monoclinic hafnium(IV) oxide (space group P2₁/c, monoclinic), H–W defect pair (Hᵢ–W_Hf), net spin 1 μB at charge +2 and 2 μB at charge +1, in a metastable form at charge +1; DD-r2SCAN (remark: the pair isn't bound at some charges; such values missed their lab check); relaxation energy (charge +2, from the geometry of charge +1) 1.01 eV; Huang Rhys factor (charge +2, from the geometry of charge +1) 19; effective phonon energy (charge +2, along the +2/+1 configuration coordinate) 47 meV; relaxation energy (charge +1, from the geometry of charge +2) 1.04 eV; Huang Rhys factor (charge +1, from the geometry of charge +2) 20; effective phonon energy (charge +1, along the +2/+1 configuration coordinate) 46 meV
3C-SiC (space group F-43m), B on C's site next to P on Si's site, 3C polytype, charge 0, C3v symmetry; r2SCAN meta-GGA; mean distance from P to 3 C neighbours (for the defect's P) 1.841 Å; bond length B-P (at the defect) 1.847 Å; net spin moment 0 μB
the transition state of the gas-phase ligand exchange RhCl3 + BBr3 → RhBrCl2 + BBr2Cl, singlet path, step 2 of 2; ωB97X-D3(BJ); B-Cl distance (bond that the reaction forms) 1.78 Å; B-Cl Mayer bond order (bond that the reaction forms) 1.28
the reaction CHCCCH* → CHCCC* + H* on Al/Ru-terminated RuAl(110); RPBE//rev-vdW-DF2 (remark: not checked against measurements); reaction energy (each species adsorbed separately) 0.26 eV
solid Mo(C9H14N2)(CO)5 (C9H14N2 has SMILES C=CCN1[C-]=[N+](CC=C)CC1), molecular crystal, space group P21/c, 4 formula units per primitive cell, hypothetical packing copied from the W analogue; rev-vdW-DF2 (remark: this method missed its lab check on differences between like compounds; this functional's sublimation energies depend on the pseudopotentials); static sublimation energy (no vibrations) 128.6 kJ/mol; sublimation enthalpy at 298 K 123.3 kJ/mol; energy to separate the crystal into unrelaxed molecules 132.8 kJ/mol; energy change of a free molecule on relaxing from its shape in the crystal -4.2 kJ/mol
non-crystalline In–Ga–Zn oxide with [In]:[Ga]:[Zn] = 1:3:2, Ga atom (bonded to 4 O; 2.88 Å from the defect) at interstitial H (charge +1; as a hydroxyl; nearest metals Ga at 2.4 Å, Zn at 2.6 Å, Ga at 2.7 Å, Ga at 2.9 Å and Zn at 3.0 Å); HSE06 on r2SCAN geometries (remark: such values missed their lab check; a learned potential made the glass); quadrupole coupling C_Q of ⁷¹Ga 16.8 MHz
two-Si-coordinated N dangling bond near the interface of nitrogen-incorporated SiO₂ on Si₀.₇₅Ge₀.₂₅(110) strained to match Si, 0.3 Å into the amorphous SiO2 from interface 2, total charge 0, reaction: N-H → bare N + H on a nearby anion; HSE06 hybrid DFT (remark: one path at one site in one model; not checked against measurements); forward barrier 2.33 eV; reverse barrier 0.04 eV; reaction energy (final less initial state) 2.30 eV
all-amorphous SiO₂-on-InGaZnO₄ stack, O atom (bonded to 1 Ga at 1.82 Å and 2 Zn at 2.00 to 2.05 Å; 2.6 Å from the defect's centre; 6.8 Å into the amorphous InGaZnO4 from the interface) at W on Ga's site with added H (charge +3; spin moment 1 μB; 6.8 Å into the amorphous InGaZnO4 from the interface) in a stack; r2SCAN ΔSCF on HSE06 geometries (remark: atoms' shifts narrowly missed their lab check; one small model of the interface; the mean of any spin-split line; includes a wider rearrangement of the stack; an unsure alignment); core-level O 1s binding-energy shift (relative to the same atom without the defect) 0.70 eV
amorphous In-Zn oxide (In:Zn = 1:3), Zn atom (with a share of the trapped electrons; neighbours O at 1.93 and 2.05 Å; nearest metal Zn at 2.37 Å; 1.65 Å from the defect) at an O vacancy with one H 3.2 Å away (charge -1; as H on metal; the missing O was bonded to 4 Zn; the metals nearest to the vacant site are Zn at 1.5 Å, Zn at 1.6 Å, Zn at 2.0 Å, Zn at 2.7 Å and Zn at 3.2 Å); HSE06 ΔSCF on r2SCAN geometries (remark: not checked against measurements; a learned potential made the glass; it may ionize in a larger cell; metals trap two of the electrons, and in HSE06 such forms are almost never as stable as charge +1; without the cell's charged background, about 0.2 eV higher per unit of positive charge); core-level Zn 2p binding-energy shift (relative to its element's mean in the defect-free film) 0.23 eV
ZrSiO4 (space group I41/amd), La on Zr's site next to P on Si's site, charge 0, C2v symmetry; HSE06 at r2SCAN's lattice; mean distance from P to 4 O neighbours (for the defect's P) 1.533 Å
low-quartz SiO₂(0001) with 9.7 geminal silanols per square nanometre, in which 9.7 OH per square nanometre have been exchanged for Cl, one impact of a neutral 25 eV Ar atom, incident along the normal, aimed at a point 0.1 Å from the highest Si atom, on a line that passes 1.31 Å from Cl 1.5 Å above the top and 0.10 Å from Si at the top, slab at 0 K, depths below the host's highest atom, negative above it; r2SCAN molecular dynamics (remark: one trajectory, not a mean); kinetic energy of the slab (at 517.2 fs) 4.35 eV
non-crystalline GeS₂, reaction Ge-S + H2S → Ge-SH + H-S of one molecule with one Ge-S bond, lowest found in a search over such bonds; r2SCAN+rVV10 (remark: this method missed its lab check on reaction energies; a learned potential made the glass; the attacked bond doesn't fully break); reaction energy (from the free gas and the empty glass, negative if favourable) -0.93 eV
initial complex formed between SiCl₂(OH)₂ and H₂O in the gas phase before protolytic cleavage to SiCl(OH)₃ and HCl, singlet; ωB97X-D3(BJ); entropy at 298 K and 1 bar relative to the separated reactants -130.3 J/(mol K); total Hirshfeld charge on the first reactant's atoms -0.07 e
Ta(110) (clean surface), ordered monolayer of the alcohol C8H18O (R-OH → RO* + ½ H2, R = octyl); BEEF-vdW on rev-vdW-DF2 geometries (remark: not checked against measurements; a small difference, which magnifies errors); reaction energy per added molecule (on going from 3.72 to 4.35 per nm², negative if favourable) -2.7 eV; reaction energy per added molecule (on going from 4.35 to 5.21 per nm², negative if favourable) -1.0 eV
free-standing (001) slab of polar orthorhombic (Pca21) Hf₀.₅Zr₀.₅O₂ with 6 cation layers, polar axis c, Hf and Zr in alternate planes, with 1 HCl taken up on each face per 26 Å² cell, faces named by its polarization as cut; HSE06 on r2SCAN+rVV10 geometries (remark: not checked against measurements; the film left that phase as it relaxed, and what it became depends on the search; sensitive to the arrangement of H); vacuum level at the polarization's positive face minus that at its negative face 0.41 eV
interstitial H near the interface of amorphous Al2O3 on monolayer MoS2, 0.4 Å into the monolayer MoS2 from interface 1, bonded to 1 O at charge +1, bonded to 1 S at charge -1, Fermi level at the VBM of monolayer MoS2, against H2 molecules; r2SCAN+rVV10 (remark: one site in one model; includes a wider rearrangement of the stack; not checked against measurements); formation energy (charge 0) 1.46 eV
Mg diffusion along the coincidence interface of Cu(111) with N-terminated WC-type TaN(0001), matched at 4:3 surface cells, rotated by 30°, TaN strained by -0.6% and -0.6%; r2SCAN meta-GGA (remark: this method missed its lab check; an idealized interface); segregation energy from its most stable site in bulk Cu (negative if bound) -1.15 eV
excess Co atom in non-crystalline GeO₂, charge +3, mean over cells' lowest sites; r2SCAN meta-GGA (remark: a learned potential made the glass); Bader charge of Co 1.61 e; net spin moment 2 μB
non-crystalline In–Ga–Zn oxide with [In]:[Ga]:[Zn] = 2:3:1, O atom (neighbours Ga at 1.88 Å (which has 5 O), Ga at 1.97 Å (5 O), In at 2.14 Å (6 O), In at 2.26 Å (6 O)), defect-free, quenched sample 3, 1 eV broadening, energy scale calibrated to ZnO's measured peak; LAK with a full core hole on r2SCAN geometries (remark: such values missed their lab check; a learned potential made the glass); onset of the O K-edge absorption (where the cross-section reaches 0.25 Mb) 532.53 eV; centroid of the O K-edge absorption (over 528 to 548 eV) 539.21 eV; peak energy of the O K-edge absorption (1st of 3 peaks) 534.1 eV; peak energy of the O K-edge absorption (2nd of 3 peaks) 537.5 eV; peak energy of the O K-edge absorption (3rd of 3 peaks) 542.0 eV
monoclinic zirconium(IV) oxide (space group P2₁/c, monoclinic), Ta–Mg defect pair (Ta_Zr–Mg_Zr), charge -1, atom: Mg with 7 O at 2.01 to 2.61 Å, part of the defect; r2SCAN ΔSCF (remark: such values missed their lab check, which had only other elements; the frozen core may make Mg's shifts 10 to 20% too large); core-level Mg 2p binding-energy shift (relative to Mg on Zr's site at charge -2) 0.15 eV; initial-state part of the Mg 2p shift (relative to Mg on Zr's site at charge -2) 0.15 eV; final-state (screening) part of the Mg 2p shift (relative to Mg on Zr's site at charge -2) 0.00 eV
Mo-on-W substitutional defect in suspended monolayer 2H-WSe₂ subjected to 4% equibiaxial tension; dielectric-dependent range-separated hybrid r2SCAN; most stable charge with Fermi level in mid gap 0.00 e; only stable charge 0.00 e
hexagonal La2O3 (space group P-3m1), Si on La's site next to a vacancy of O, charge 0, spin 1/2, on the O site with 4 La at a mean 2.39 Å, about Cs symmetry, nucleus: O with 4 La at 2.33 to 2.43 Å, 2.43 Å from the atom with the most spin, mean of 2 alike; PBEsol on HSE06 geometries (remark: this charge is never the stable one); isotropic ¹⁷O hyperfine coupling a -0.47 MHz; axial ¹⁷O hyperfine coupling b (A∥ = a + 2b) -2.89 MHz; quadrupole coupling eQVzz/h of ¹⁷O 0.86 MHz; net spin on the atom (in its Voronoi cell) 0.068 electrons
reaction 5/3 Al(CH3CH(CH2)CH3)3(g) + Co(tmeda)Cl2(g) → CoAl(s) + 2/3 AlCl3(g) + tmeda(g) + 5 CH3C(CH2)CH3(g) + 5/2 H2(g), tmeda: tetramethylethylenediamine; RPBE//rev-vdW-DF2 (remark: this method missed its lab check, putting depositions too far uphill); electronic reaction energy -0.26 eV; reaction free energy with each gas at 1 bar (200 °C) -5.56 eV; reaction free energy with each gas at 1 bar (300 °C) -6.49 eV; reaction free energy with each gas at 1 bar (400 °C) -7.43 eV
gaseous GaCl2(hmds), name: (bis(trimethylsilyl)amido)dichlorogallium; ωB97X-D3(BJ); Ga-Cl distance (center to ligand) 2.131 Å; Ga-N distance 1.813 Å; Cl-Ga-Cl angle 115 degrees; smallest Cl-Ga-N angle 122 degrees; largest Cl-Ga-N angle 123 degrees